{"compound": "wurtzite AlN", "space_group": "P63mc", "system": "O on N's site next to Sc on Al's site, charge 0, spin 1/2, about C1 symmetry, nucleus: N with 4 Al at 1.87 to 1.90 Å, 3.57 Å from the atom with the most spin", "method": "DFT-HSE06", "principal ¹⁴N hyperfine value (smallest in size) [MHz]": 30.2, "principal ¹⁴N hyperfine value (middle in size) [MHz]": 30.3, "principal ¹⁴N hyperfine value (largest in size) [MHz]": 37.0, "core-polarization part of the isotropic ¹⁴N hyperfine coupling [MHz]": -1.57}